{"compound": "monoclinic ZrO2", "space_group": "P21/c", "system": "Si on Zr's site next to interstitial H, charge 0, spin 1/2, about C1 symmetry, nucleus: Zr with 7 O at 2.04 to 2.27 Å, 3.37 Å from the atom with the most spin", "method": "PBEsol on HSE06 geometries", "remark": "this charge is never the stable one", "e²qQ/h (⁹¹Zr) [MHz]": -15.2, "net spin within the atom's Voronoi cell [electrons]": 0.010}